crystal & symmetry & system & theory & remark & result \\
\hline
W3MoSe6Te2 & Pmm2 & +4.5% shear strain between [010] and [001] & optB88-vdW & - & hole eff. mass (directional harmonic avg.) 1.080 m_0 \\
CrPt4RhP & P4/mmm & - & AM05 & - & density of states N(E) averaged over approximately E_F ± 0.2 eV 1.095 states/eV per atom; spin polarization around the Fermi energy 71.60 %; maximum local spin moment 2.568 μB \\
ZrPd2NiSi4 & Pm & +0.75% biaxial strain in the (100) plane & r2SCAN & - & mean atomic volume 15.0 Å3/atom \\
C2H12F6N6Ti & C2/m & - & rVV10 & without LO-TO splitting & top zone-centre optical mode 3450 cm^-1 \\